With transition-state theory on r2SCAN+rVV10, we obtain for the reaction O-Zr(NEtMe)3* → O-ZrH(NEtMe)2* + MeN=CHMe (β-hydride elimination; following O-H* + Zr(NEtMe)4 → O-Zr(NEtMe)3* + HNEtMe; the grafted Zr is bonded to one O and one OH of the surface) on (101) surface of α-cristobalite SiO2 with 4.9 Q³ silanols per nm² (1.63 nm² surface cell) (remark: not checked against measurements; the products lie above the transition state) a base-10 logarithm of the rate constant in s⁻¹ for crossing the activation barrier at 100 °C of -6.7, a base-10 logarithm of the rate constant in s⁻¹ for crossing the activation barrier at 200 °C of -2.6, a base-10 logarithm of the rate constant in s⁻¹ for crossing the activation barrier at 300 °C of 0.1 and a base-10 logarithm of the rate constant in s⁻¹ for crossing the activation barrier at 400 °C of 1.9.
Calculations on Cd on Hf's site in monoclinic HfO2 (space group P21/c) (charge -1, spin 1/2, about C1 symmetry, nucleus: Hf with 7 O at 2.08 to 2.16 Å, 2.08 Å from the atom with the most spin) with DD-PBE0 on HSE06 geometries (remark: this charge is never the stable one; the isotropic part lacks core polarization) yield an A_iso(¹⁷⁷Hf) of -21.5 MHz and a dipolar ¹⁷⁷Hf hyperfine coupling constant T (A∥ = a_iso + 2T) of 0.55 MHz.
Calculations on the transition state in the aqueous cleavage of the Ti-N bond of Ti(OOH)(OH)2-NHTi(OH)3 (a cluster model of titanium nitride in peroxide) by water (3 further explicit waters, in pure water, hydrolysis; at this point: Ti-N breaks and H transfer) with B3LYP-D4/C-PCM yield a Ti-N bond distance (bond to the leaving group) of 3.022 Å and a magnitude of the imaginary wavenumber of 89 cm-1.
With PBEsol ΔSCF on HSE06 geometries, we obtain for a C atom (bonded to 3 Si at 1.77 to 1.78 Å; 2.1 Å from the defect's centre; 5.7 Å into the 4H-SiC from the interface at the C face (000-1) of 4H-SiC) (the lower in binding energy of 2 such) at a Si vacancy (charge -3; spin moment 1 μB; 6.4 Å into the 4H-SiC from the interface at the C face (000-1) of 4H-SiC) in a stack of SiO2 on the basal planes of 4H-SiC (remark: atoms' shifts narrowly missed their lab check; one small model of the interface) an initial-state C 1s binding energy shift relative to the same atom in the defect-free structure of -2.41 eV and a final-state (screening) contribution to the C 1s binding energy shift relative to the same atom in the defect-free structure of -0.42 eV.
Calculations on the gas-phase ligand exchange Rh(EtCp)(CO)2 + AlH3 → RhH(CO)2 + AlH2(EtCp) with r2SCAN-D4//ωB97X-D3(BJ) (remark: not checked against measurements) yield an enthalpy change at 298 K from the separated reactants to the singlet activated complex of step 1 of 2 of 6.3 kJ mol⁻¹.
With ωB97M-V/SMD//B3LYP-D4, we obtain for the transition state in the aqueous cleavage of the Si-H bond of SiH3-H by acid hydrolysis with H3O⁺ (3 further explicit waters, etchant at 1 mol/L, direct path with no adduct; at this point: Si-O forms, Si-H breaks and 3 H transfers) a Si-H Wiberg bond order (bond to the leaving group) of 0.41, an IAO charge on the central Si atom of 0.80 e, an IAO charge on the leaving H of -0.19 e and a Wiberg bond order (WBO) of the forming silicon–oxygen bond of 0.35.
With r2SCAN, we obtain for Zn2SnO4 (P4122) with In on 3.12% of the Zn sites (7.7×10²⁰ cm⁻³) (periodic array of neutral dopants, site beside 6 O, at the undoped r2SCAN lattice, site symmetry 2, no spin-orbit coupling) (remark: the same calculation in HSE06 missed its lab check; another form is close in energy, and other methods may prefer it) a calculated change in E_g with doping (host-like valence edge to host-like conduction edge) of -0.046 eV.
With r2SCAN, we obtain for Ru_i at the 90° Shockley partial in Si (space group No. 227) (Burgers vector 1/6⟨112⟩, line along ⟨110⟩, glide plane (111), core structure: glide set, with the double-period reconstruction, one defect per 15.4 Å of line) a nearest-neighbor distance of Ru at the dislocation core, charge state 0 of 2.26 Å, a net atomic charge of Ru at the dislocation core from Löwdin population analysis, charge state 0 of 0.04 e, a distance from the dislocation core center to the most stable site, q = 0 of 3.4 Å and a percentage excess in Voronoi volume, in the pristine core, at its preferred site in charge state 0 of 3.2 %.
With optB88-vdW//rev-vdW-DF2, we obtain for the reaction O2* → 2 O* on Si-terminated ZrSi2(021) (axes c < a < b) (remark: the same calculation in rev-vdW-DF2 missed its lab check; it probably has a faster way to split; the saddle is mainly another motion than the bond's breaking) an activation energy from the adsorbed reactant of 0.07 eV and an E_TS relative to the gas-phase reactant of -2.92 eV.
Calculations on K migration by the vacancy mechanism in NiAl (space group Pm-3m) (on Al's site, paired with a vacancy of Al) with optB86b-vdW on r2SCAN geometries (remark: the same calculation in r2SCAN missed its lab check) yield an E_a for diffusion at constant c_v of 1.39 eV.
Calculations on the reaction In-O + H2S → In-SH + H-O of one molecule with one In-O bond in glassy InGaZnO4 (a single bond of length 2.09 Å selected for low TS energy, target In bound to 5 O, departing O bound to 1 Zn plus 2 In at 93° and 132° from the bond) with PBE0-D3(BJ) on r2SCAN+rVV10 geometries (remark: a learned potential made the glass; the molecule falls apart with next to no barrier) yield a calculated zone-center band gap of the reacted supercell of 3.12 eV.
With CCSD(T)//ωB97X-D3(BJ), we obtain for the gas-phase dissociative ionization e⁻ + Pd(allyl)2 → Pd(allyl) + allyl⁺ + 2 e⁻ (remark: not checked against measurements) a thermochemical threshold at 0 K of 11.35 eV.
With r2SCAN molecular dynamics, we obtain for the recoil ejection of Cl from the surface of hydroxylated α-Al2O3(0001), with 15.3 bridging OH per nm², then modified (added HCl: 0.7 per nm²) (kick along the outward normal to the Cl atom, which has no covalent bonds to the surface and is outermost, 1.37 nm² cell at 0 K, one trajectory after a recoil of 6.084 eV) a peak pull-back force F_max(Cl) of 1.41 eV/Å, a Cl height change z − z_0 at the peak restoring force of 0.74 Å, an outgoing angle θ_out measured from the normal as the Cl gets clear of the surface of 2 deg, a kinetic energy of the outgoing chlorine atom transverse to the surface normal as it comes free of 0.00 eV, an instantaneous kinetic energy of the substrate atoms as the Cl breaks clear of 0.07 eV and a max. displacement in the slab as the Cl gets clear of 0.28 Å.
Calculations on an O atom (bonded to 2 In and 2 Zn at 1.94 to 2.15 Å) in amorphous phase of In-Ga-Zn-O with 5:1:6 cation stoichiometry (quenched, defect-free, sample ID 6) with r2SCAN with semicore states (remark: such values missed their lab check; a learned potential made the glass) yield a ¹⁷O quadrupole coupling constant (C_Q) of -3.26 MHz.
Calculations on the (C_As + Se_As) complex in zinc-blende AsGa (space group No. 216) (minimum-energy configuration at every charge state) with HSE06 yield a relaxation volume of the defect with charge 0 of -25.0 Å3, a biaxial strain coefficient of the defect formation energy ((001) plane, tensile positive), lowest value over all orientations, charge state 0 of 122 meV/%, a maximum dE_f/dε over defect orientations for biaxial tensile strain in the (001) plane, charge state 0 of 133 meV/%, a minimum ∂E_form/∂ε over orientations, uniaxial tension along [110] with lateral relaxation, charge state 0 of 52 meV/% and a strain derivative of the defect formation energy for uniaxial stress along [110] (tensile strain positive), charge state 0, maximum over defect orientations of 68 meV/%.
Calculations on the (C_O + W_Hf) complex in HfO4Zr (space group No. 7) (polar orthorhombic phase, Hf and Zr in alternate (001) planes, charge -1, spin 1/2, on the O site with 1 Hf and 2 Zr at a mean 2.11 Å, about C1 symmetry, nucleus: O with 1 Hf at 2.04 Å, 1 W at 2.09 Å and 1 Zr at 2.11 Å, 2.09 Å from the atom with the most spin) with PBEsol on HSE06 geometries yield an a_iso(¹⁷O) of -1.41 MHz, a ¹⁷O dipolar hyperfine coupling T (A∥ = a_iso + 2T) of -5.10 MHz, a nuclear quadrupole coupling constant of ¹⁷O of -2.24 MHz and an integrated spin magnetization in the atom's Voronoi volume of 0.054 electrons.
With r2SCAN + one-dimensional multiphonon theory with HSE06 coupling, we obtain for Ag_Ga in CuAu-I ordered As2GaIn (spin state with total moment 1 μB for defect charge -1 and 0 μB for defect charge -2) (remark: one charge would lose its carrier to a band; from an extrapolated curve; other routes probably dominate; depends on where the coupling is taken; such values missed their lab check badly, and real capture can be far faster) a hole capture cross section by direct multiphonon emission at 300 K for the defect in charge state -2 of 1.1e-19 cm².
With HSE06 + one-dimensional multiphonon theory, we obtain for Te_O in wurtzite OZn (spin state with total moment 0 μB for defect charge +6 and 1 μB for defect charge +5) (remark: the same atoms are lower as another defect; it has rearranged away from the named sites; one charge is never the lowest (negative U); an unsure charge correction; one vibration describes it poorly; from an extrapolated curve; other routes probably dominate; such values missed their lab check badly, and real capture can be far faster) a direct multiphonon electron capture cross-section at 300 K, charge state +6 of 2.5e-18 cm², a direct multiphonon electron capture cross-section at 150 K, charge state +6 of 3.2e-21 cm², a direct multiphonon electron capture cross-section at 450 K, charge state +6 of 2.4e-17 cm², an electron trapping coefficient at 300 K via direct multiphonon emission, trap charge state +6 prior to capture of 5.8e-11 cm³/s and a local Arrhenius activation energy of the electron-capture cross-section σ_n at about 300 K, trap charge +6 before capture of 0.18 eV.
Calculations on the dissociation of adsorbed CH3CH(CH3)OH into CH3CH(CH2)OH* and H* on Ru(0001) bearing 1.3 2,3-dimethyl-1,3-butadiene per nm² (1.59 nm² cell, dmbd: 2,3-dimethylbutadiene) with r2SCAN+rVV10//rev-vdW-DF2 (remark: the same calculation in rev-vdW-DF2 missed its lab check on clean surfaces' barriers; the clean surface's cell may differ in width) yield a ΔΔE_TS (covered − clean, each vs. gas phase) of 0.31 eV.
Calculations on the bond-breaking step AlH(CH3)2Cl* → AlH(CH3)Cl* + CH3* on the Al/Cu-terminated (101) slab of θ-CuAl2 with harmonic transition-state theory on optB88-vdW//rev-vdW-DF2 (remark: the same calculation in rev-vdW-DF2 missed its lab check on barriers; a bond is so stretched that an adsorbate may be little more than its pieces; the barrier may be far too high, as the path may not begin at the reactant's lowest pose) yield a log10 of the rate constant of the forward reaction in s⁻¹ at 200 °C of 4.0, a log10 of the rate constant of the forward reaction in s⁻¹ at 300 °C of 5.5 and a log10 of the rate constant of the forward reaction in s⁻¹ at 400 °C of 6.5.
Calculations on an N atom (bonded to 3 H, and to Si of the surface) of intact adsorbed NH3 on clean Si0.5Ge0.5(100)-p(2×2) with buckled dimers (areal coverage of 0.82 per square nanometer) with r2SCAN+rVV10 (remark: one random arrangement of the alloy) yield an internuclear distance of the nitrogen-hydrogen bond of 1.02 Å, a r(N_ads–Si_surf) of 1.96 Å and a height above the topmost non-hydrogen atom of the adsorbate-free surface of 1.0 Å.
With r2SCAN+rVV10//rev-vdW-DF2, we obtain for the reaction Ir(CH2CHCHCH2)(Cp)* → Ir(Cp)* + CH2CHCHCH2* on Ir(211) precovered with 7.7 O per nm² (1.82 nm² surface supercell) (remark: the same calculation in rev-vdW-DF2 missed its lab check on clean surfaces' barriers) an activation energy from the adsorbed reactant of 0.74 eV, an E_TS relative to the gas-phase reactant of -2.30 eV and a ΔΔE_TS (covered − clean, each vs. gas phase) of 2.65 eV.
Calculations on iodine-doped ZnTe (F-43m) with a dopant concentration of 5.6×10²⁰ atoms/cm³ (3.12% of the tellurium replaced) (neutral dopants in a periodic supercell, lattice constants fixed at the undoped r2SCAN+rVV10 values, without SOC) with r2SCAN (remark: the same calculation in HSE06 missed its lab check; the sampled k-points may miss some valleys) yield an ε_F − ε_v of 2.439 eV, an optical band gap widening of 0.632 eV, an optical (conductivity) effective mass of electrons of 0.259 mₑ and an unscreened Drude plasma energy of 1.72 eV.
Calculations on the oxidative addition reaction RhCl(CO) + HF → RhHClF(CO) in the gas phase with ωB97X-D3(BJ) yield a S(TS) − S(separated reactants) at 298 K and 1 bar on the triplet path of -103.7 J/(mol K) and a zero-point correction to the triplet barrier height measured from the separated reactants of -5.3 kJ mol⁻¹.
Calculations on the (N_i + N_i) complex in w-AlN (charge -1, C1 symmetry, local vibrational mode: the highest of 3 found about its light atoms, mainly a stretch of N-N) with HSE06 at r2SCAN's lattice (remark: the defect has a further local mode, which wasn't calculated) yield a mode frequency (harmonic) of 1337 cm-1.
Calculations on ZB BeO containing 4.17% zinc (cation basis) (fully relaxed Be46Zn2O48 supercell, one special quasi-random structure) with PBEsol (remark: not checked against measurements) yield an a-axis lattice constant of 3.830 Å.
With LAK on r2SCAN geometries, we obtain for an In atom (bonded to 5 O; to 6 O without the defect; 2.59 Å from the defect) at an O vacancy (charge 0; the missing O was bonded to 4 In; nearest metals In at 1.7 Å, In at 2.3 Å, In at 2.6 Å, In at 2.7 Å and Ga at 2.9 Å) in amorphous indium gallium oxide with an atomic In:Ga ratio of 3:1 (remark: such values missed their lab check, which had only other elements; a learned potential made the glass; it may ionize in a larger cell) a QCC C_Q for In-115 of 170 MHz.
With rev-vdW-DF2//r2SCAN+rVV10, we obtain for the removal of one surface atom as SiCl(g) on 4H-SiC(0001) with one H on each top Si atom, after adsorbing 3.1 HCl per nm² (surface unit cell of 0.98 nm²) (remark: not checked against measurements; a rebuilt layer, which a real surface needn't reach; an upper bound; on the hexagonally stacked one of this polytype's two terraces) an energy of removal at the most favourable site found, using surface ligands where any are needed of 8.45 eV.
Calculations on one adsorbed Ir atom on an Mg(0001) substrate with transition-state theory on PBEsol (remark: the same calculation in r2SCAN+rVV10 missed its lab check on barriers; the adatom is metastable, as it's lower once it enters or rearranges the surface; the prefactor is assumed, and may be tenfold off; only a scale, as the barrier is under 3 kT) yield a rate per path of the adatom exchange mechanism with a surface-layer atom at 25 °C of 4.6e+11 s⁻¹, a rate per path of the adatom exchange mechanism with a surface-layer atom at 100 °C of 9.7e+11 s⁻¹, a rate per path of the adatom exchange mechanism with a surface-layer atom at 250 °C of 2.5e+12 s⁻¹ and a rate per path of the adatom exchange mechanism with a surface-layer atom at 400 °C of 4.4e+12 s⁻¹.
With r2SCAN+rVV10//rev-vdW-DF2, we obtain for the surface reaction BH3_ads → BH2_ads + H_ads on Rh(211) with 10.3 × 10¹⁴ cm⁻² of preadsorbed B (1.07 nm² surface supercell) (remark: the same calculation in rev-vdW-DF2 missed its lab check on clean surfaces' barriers; the slab's lower magnetic state isn't used) an activation energy from the adsorbed reactant of 0.32 eV, a reverse E_a relative to isolated adsorbed products of 0.72 eV, an E_TS relative to the gas-phase reactant of -2.62 eV and a ΔΔE_TS (covered − clean, each vs. gas phase) of 0.21 eV.
Calculations on gaseous InH2I (name: dihydridoiodoindium) with G0W0@ωB97X-D3(BJ)//ωB97X-D3(BJ) (remark: not checked against measurements) yield an electron binding energy of occupied level 2, numbered downward from the highest with degenerate levels taken together of 9.8 eV, an electron binding energy of occupied level 3, numbered downward from the highest with degenerate levels taken together of 10.6 eV, an electron binding energy of occupied level 4, numbered downward from the highest with degenerate levels taken together of 11.6 eV, an electron binding energy of occupied level 5, numbered downward from the highest with degenerate levels taken together of 14.7 eV, an electron binding energy of occupied level 6, numbered downward from the highest with degenerate levels taken together of 20.6 eV and an electron binding energy of occupied level 7, numbered downward from the highest with degenerate levels taken together of 25.3 eV.
With PBEsol ΔSCF on HSE06 geometries, we obtain for an O atom (bonded to 3 Zr at 2.00 to 2.58 Å; 2.4 Å from the defect's centre; 5.4 Å into the amorphous ZrO2 from the other interface) at interstitial H (charge -1; 5.2 Å into the amorphous ZrO2 from the interface) in a stack of a-ZrO2 on a-Al2O3 (remark: atoms' shifts narrowly missed their lab check; one small model of the interface; includes a wider rearrangement of the stack) a ΔE_B(O 1s) referenced to the average line position inside the a-ZrO2 layer without the defect of -0.47 eV, an initial-state term of the O 1s XPS chemical shift, measured from the mean peak position within the amorphous ZrO2 layer of the model without the defect of -0.32 eV and a core-hole relaxation contribution to the O 1s chemical shift vs. the defect-free a-ZrO2 interior average of -0.15 eV.